According to hybrid DFT (HSE06), ZnMoN2 (P-6m2) has a calculated electronic band gap of 0.0 eV.